DFT results

Compound	Symmetry	System	Method	Remark	Surface energy [J/m2]	measured
FeSi-type RuSi	P213	(001) surface, 9.4 Å film	DFT (PBEsol)	-	2.42	-
MnTe2	Pa-3	(001) surface, 6.3 Å film	DFT (PBEsol)	-	0.50	-
Li3SbO4	I4/mmm	(100) surface, 8.3 Å film	MACE-MPA-0 (machine-learned potential)	-	0.47	-
(100)-oriented tetragonal ZrO<sub>2</sub> surface	P4<sub>2</sub>/nmc, tetragonal	9.1 Å thick layer	DFT (r2SCAN)	doubtful: it includes the strain energy of another functional's geometry	1.63	ZrO2 (tetragonal, P42/nmc): mean surface energy 0.9 J/m² (powder, nanostructure, surface enthalpy, nanocrystalline, area from XRD crystallite size, oxide melt solution calorimetry)
(110)-oriented monoclinic TaTiAl<sub>8</sub> surface	P2/m, monoclinic	5.1 Å thick layer	CHGNet 0.3.0 (machine-learned potential)	-	0.93	-
(10-10)-oriented trigonal HfZr<sub>2</sub>CN<sub>2</sub> surface	P-3m1, trigonal	11.2 Å thick layer	DFT (r2SCAN)	doubtful: it includes the strain energy of another functional's geometry	2.79	-
(11-20)-oriented rhombohedral Si<sub>5</sub>CGe<sub>4</sub> surface	R3m, rhombohedral	3.8 Å thick layer	DFT (r2SCAN)	doubtful: it includes the strain energy of another functional's geometry	0.78	-
Co2PtCu	Pmmm	(110) surface, 8.4 Å film	PET-OMat-S (machine-learned potential)	-	1.67	-